Simulation summary

Q: What does MACE-MPA-0 (machine-learned potential) give for MgZnSe₂ [I4̄2d]?
A: The formation energy is -0.98 eV/atom.

Q: What does r2SCAN+D3(BJ) give for strontium zinc oxide (SrZnO₂) [Cmcm] (remark: doubtful: it includes the strain energy of another functional's geometry)?
A: The formation energy is -2.39 eV/atom.

Task: estimate the mBEEF result for In3Ga3Sb5As [Pm] (remark: doubtful: it includes the strain energy of another functional's geometry).
Answer: formation energy -0.14 eV/atom

Q: What does DFT-LDA give for CrPt₆As [P4/mmm]?
A: The formation energy is -0.06 eV/atom.